Task: estimate the RPBE on rescaled r²SCAN geometries (VASP) result for the Ag vacancy at the coherent twin boundary on (111) in Ag (Fm-3m) (remark: not checked against measurements).
Answer: segregation energy at the site closest to the fault plane (negative = bound) 0.001 eV